First-principles data

Q: What does PET-OMAD-S (machine-learned potential) give for a neutral Te interstitial in triclinic Pb3SeTe2 (P-1, #2) (24-atom supercell, referenced to the pure elements)?
A: The formation energy E_f is 1.77 eV.

Task: estimate the HISS+SOC result for the (110) cubic intermetallic TiIrZn2 surface (F-43m, #216) (10.8 Å slab) (remark: doubtful: it includes the strain energy of another functional's geometry).
Answer: γ_surf 1.75 J m⁻²

Task: estimate the HISS+SOC result for the (11-20) trigonal LiLuSTe surface (P3m1, #156) (8.2 Å slab).
Answer: E_vac − E_CBM 2.63 eV

Task: estimate the PBEsol result for a Mn-on-Ir substitution (next to 1 Co and 6 La) in rhombohedral intermetallic La6Ir2CoAu (R3, #146) (1 out of 6).
Answer: electronic density of states near the Fermi level (within about 0.4 eV) 0.893 states/eV per atom, spin polarization near EF -7.95 %, net magnetic moment of the simulation cell (spin only) 2.367 μB and maximum spin magnetic moment on a single atom 2.724 μB

Task: estimate the r2SCAN result for orthorhombic Ca2Ga6SiGe (Amm2, #38).
Answer: cell volume per atom 20.1 Å^3/atom

Q: What does r2SCAN give for triclinic Na3Cu3P2Se8 (P1, #1) (remark: doubtful)?
A: The reciprocal of the direction-averaged inverse hole effective mass is 1.112 m₀.

Q: What does PBEsol give for neutral Ag on the W site in cubic intermetallic W3Ag (Pm-3m, #221) (32-atom supercell, W-rich conditions)?
A: The formation energy E_f is -1.11 eV.

Q: What does HSE06 give for the (100) surface of CoNi3 (Imm2) (3.7 Å film) (remark: doubtful: the run may have ended in a false, metastable or unconverged electronic or spin state)?
A: The electronic density of states near the Fermi level (within about 0.2 eV) is 0.231 states/eV per atom, the spin polarization near EF is -22.80 % and the maximum spin magnetic moment on a single atom is 2.203 μB.

Task: estimate the r2SCAN result for the (11-20) surface of hexagonal CaPtAs (calcium platinum arsenide) (P-6m2, #187) (4.2 Å slab).
Answer: electron work function 3.72 eV

Task: estimate the PBEsol result for the neutral Ni vacancy in tetragonal CaNi2SiAs (I4mm, #107) (supercell of 25 atoms).
Answer: electronic density of states near the Fermi level (within about 0.4 eV) 0.595 states/eV per atom

Task: estimate the HSE06 result for the (101) tetragonal intermetallic NiCu4Al5 surface (P4/mmm, #123) (11.6 Å slab).
Answer: calculated energy band gap 0.00 eV

Q: What does PET-OMat-S (machine-learned potential) give for an I-on-S substitution in chalcopyrite CuInS2 (I-42d, #122) (1 out of 16)?
A: The substitutional energy is 1.10 eV.

Task: estimate the r2SCAN result for a neutral Cu-on-Ru antisite in Sc4RuCu2Zn (R-3m) (32-atom cell).
Answer: average outward displacement of the defect's nearest neighbors 0.030 Å and greatest distance moved by any host atom 0.034 Å

Task: estimate the PET-MAD-S 1.6+D3(BJ) (machine-learned potential) result for K2SBrCl5 (I4mm).
Answer: transverse wave speed cT in a polycrystalline solid 2.129 km s⁻¹ and Debye characteristic temperature from elastic data 238.8 K

Q: What does LDA give for monoclinic ordered Zr0.625Ti0.375Se (Cm, #8)?
A: The calculated energy band gap is 0.00 eV.

Q: What does MS-PBEl give for a neutral Mo vacancy in Mo6PtGa (Pm-3) (32-atom cell)?
A: The electronic density of states near the Fermi level (within about 0.4 eV) is 0.744 states/eV per atom.

Q: What does r2SCAN give for the (11-20) trigonal Ga3BN2P2 surface (P3m1, #156) (5.0 Å slab)?
A: The E_vac − E_CBM is 4.25 eV.

Q: What does HSE06+D3 give for a two-dimensional (2D) nanosheet of rhombohedral SbSeCl (R-3m, #166) (2-layer stack)?
A: The average nearest-neighbour interatomic distance is 2.790 Å, the z_max − z_min of the atomic positions is 9.487 Å and the average interlayer spacing is 6.326 Å.

Q: What does r2SCAN give for neutral Cl on the S site in monoclinic Mn2SCl2 (C2/m, #12) (supercell of 30 atoms) (remark: doubtful)?
A: The net magnetic moment of the simulation cell (spin only) is 0.000 μB and the maximum spin magnetic moment on a single atom is 4.426 μB.

Task: estimate the HSEsol result for the (001) surface of orthorhombic VAlF5 (vanadium aluminum fluoride) (Immm, #71) (3.8 Å slab).
Answer: calculated energy band gap 3.26 eV

Task: estimate the PBEsol result for the (001) surface of monoclinic Sr3Au2Ge2 (strontium gold germanide) (C2/m, #12) (14.5 Å slab).
Answer: electron work function 3.01 eV

Task: estimate the PBEsol result for tetragonal intermetallic MnFe8 (I4/mmm, #139).
Answer: elastic stiffness coefficient c13 181.4 GPa, elastic stiffness coefficient c33 324.9 GPa, elastic stiffness coefficient c44 148.1 GPa, maximum spin magnetic moment on a single atom 2.114 μB, νH 0.293 and polycrystalline longitudinal sound velocity 6.635 km s⁻¹

Q: What does SevenNet-l3i5 (machine-learned potential) give for SnGe3STe2Se (P1)?
A: The Voigt–Reuss–Hill shear modulus is 12.33 GPa, the VRH-averaged elastic modulus E is 32.40 GPa, the Γ-point frequency of the computational cell's topmost phonon branch is 204.0 cm⁻¹, the νH is 0.314, the polycrystalline longitudinal sound velocity is 2.906 km s⁻¹ and the transverse wave speed cT in a polycrystalline solid is 1.514 km s⁻¹.

Task: estimate the HSE06 result for the (100) surface of tetragonal HfTaN (hafnium tantalum nitride) (P4/nmm, #129) (8.2 Å slab).
Answer: calculated energy band gap 0.00 eV